{"compound": "BaV₂O₅", "space_group": "C2/m", "method": "r²SCAN", "volumetric mass density [g/cm3]": 5.471, "mean distance to the closest neighbouring atom [Å]": 1.955, "lattice parameter a [Å]": 16.82, "lattice constant b [Å]": 3.872, "unit-cell parameter c [Å]": 9.184, "conventional unit cell angle β [degrees]": 103.7}
{"compound": "La8Sc2Sb2SeS3", "space_group": "C2/m", "method": "HISS", "density of electronic states g(E) within roughly 0.4 eV on either side of the Fermi level [states/eV per atom]": 0.533}